Computed values

SCAN+rVV10 run on AlAs2B [Pmm2] finished: volume = 17.8 Å³/atom
HSE06 run on ordered GeS0.25Se0.5Te0.25 [C2/m] finished: volume = 22.6 Å³/atom
HISS run on IrRhS6Sr [P312] (remark: doubtful: it relaxed to a cell whose proportions differ from the given one's by over 8%; without LO-TO splitting) finished: ω_max(Γ) = 362 1/cm
GGA-PBEsol run on ordered ScSe0.5S0.5 [R-3m] finished: mean density of states in a window of roughly ±0.2 eV centred on E_F = 0.496 states/eV per atom, average electron speed at the Fermi level = 4.240 10⁵ m/s, isotropic shear modulus μ (Hill approximation) = 50.36 GPa, Young's modulus (Voigt–Reuss–Hill average) = 129.0 GPa, C11 = 160.0 GPa, C12 = 58.63 GPa